First-principles data

Crystal  Space group  Method  Result
MnAu5  P4/mmm  r²SCAN  Mn–Au nearest-neighbor distance 2.76 angstrom; shortest Au–Au distance 2.89 angstrom
C4H2CdN2O2  #15  r²SCAN+rVV10  E above hull 250 meV atom⁻¹; atomization energy per atom 5.06 eV atom⁻¹; crystal density 3.25 g/cc